Crystal	Space group	System	Method	Remark	Result
ordered Si₀.₅Ge₀.₁₂₅Sn₀.₃₇₅	P3m1	-	PET-OMAD-S (machine-learned potential)	-	E_form 0.13 eV per atom
Ba₃Ti₂MnO₉	P3̄m1	neutral oxygen vacancy (V_O) (next to 1 Mn and 1 Ti), 30-atom cell, chemical potentials of the pure elements	HSE06	doubtful: it includes the strain energy of another functional's geometry	energy of formation 1.52 eV
Zr₂Sn	P4/nmm	-	PBEsol	-	elastic tensor component C33 214.0 GPa; elastic tensor component C44 45.68 GPa; Poisson's ratio from the Hill-averaged bulk and shear moduli 0.362
Y₅SnSe₄(100) slab	I4/m	film thickness 18.3 Å	r2SCAN	doubtful	density of states within about 0.2 eV of the Fermi energy 0.353 states/eV per atom
2H-WSe₂	-	substitutional iridium on the tungsten site (Ir_W), sublattice concentration 1/8	HSE06+D3(BJ)	-	ΔE_sub 3.19 eV
Y₃Au₄Ga₂	C2/m	-	PBEsol	without LO-TO splitting	ω_max(Γ) 216 cm-1
Ga3Al5P8	R3m	neutral Ga vacancy (site 3 of 3), 48-atom cell, from the pure elements	MACE-MPA-0 (machine-learned potential)	-	energy of formation 3.18 eV
Fe2CoGe	F-43m	Ni substituting for Co, 1 in 8	SevenNet-0 (machine-learned potential)	-	ΔE_sub 0.01 eV
Zr₂Ti₃Ge₄(010) slab	P2₁/c	film thickness 10.3 Å	HISS	-	density of states within about 0.2 eV of the Fermi energy 0.464 states/eV per atom
TaRuCo₂	I4/mmm	-	r2SCAN	-	elastic tensor component C13 189.0 GPa; elastic tensor component C33 423.0 GPa; elastic tensor component C44 181.1 GPa; Poisson's ratio from the Hill-averaged bulk and shear moduli 0.280; longitudinal sound velocity v_l (polycrystalline) 5.968 km s⁻¹; S-wave velocity of the polycrystalline material 3.297 km s⁻¹
BaAg₂GeS₄	I222	neutral antisite silver on the barium sublattice (Ag_Ba), 32-atom cell, chemical potentials of the pure elements	PBEsol	-	energy of formation 5.28 eV
CrAlF₆(112̄0) slab	R3̄	film thickness 12.4 Å	LDA	-	calculated E_gap 0.70 eV
Rb3Mn2Br7	I4/mmm	(001) surface, 13.6 Å film	LDA	not the ground state	magnetization M 0.83 μB/atom
Mg₃Pt₇	C2/m	-	EAM (force field)	-	volume 15.9 Å³ per atom
CoNi₂(001) slab	Immm	film thickness 11.0 Å	HISS	doubtful: it includes the strain energy of another functional's geometry	surface energy γ 1.59 J/m²
FePt2	P-62m	(10-10) surface, 19.1 Å film	PBEsol	-	surface energy γ 2.07 J/m²